First-principles data

When the reaction MoO2Cl2 → MoO2Cl* + Cl* at a full inhibitor layer of trimethoxy(phenyl)silane (bound by SiPh(OMe)3 → SiC8H11O2* + CH3O*; 1.1 per nm²), less one molecule per cell, on bare TiN(100) (1.78 nm² cell) is calculated with r2SCAN+rVV10, the Bader partial charge on the reacting Ti atom in the transition-state structure is 1.86 e, the Bader partial charge on the reacting Mo atom in the transition-state structure is 1.67 e and the Bader partial charge on the reacting Cl atom in the transition-state structure is -0.75 e.